Calculated properties

RPBE predicts that Mg on the Co site at the Σ11 (113)[1-10] symmetric tilt grain boundary in fluorite CoSi2 (one solute per 0.94 nm² of boundary area) (remark: not checked against measurements) has a lowest segregation energy, referenced to a substitutional site in bulk CoSi2 (negative values favour segregation) of -2.22 eV.
DFT-PBEsol predicts that Al substituting for Co at the coincidence interface of Si-terminated CoSi2(111) with N-terminated WC-type TaN(0001) (one solute atom per 0.86 nm², matched at 7:12 surface cells, rotated by 10.9°, TaN strained by -2.2% and -2.2%) (remark: not checked against measurements; an idealized interface, with no sites tried inside the TaN; a lower structure may exist; the clean interface may be only metastable) has a lowest segregation energy, referenced to a substitutional site in bulk CoSi2 (negative values favour segregation) of -2.29 eV.
RPBE predicts that Sb replacing Si at the coincidence interface between Si-terminated CoSi2(111) and Si-terminated 3C-SiC(111) (interfacial solute density of one atom per 1.10 nm², 9:13 surface cells in coincidence at 13.9°, SiC side strained by 1.5% and 1.5%) (remark: not checked against measurements; an idealized interface, with no sites tried inside the SiC) has a lowest segregation energy, referenced to a substitutional site in bulk CoSi2 (negative values favour segregation) of -0.45 eV.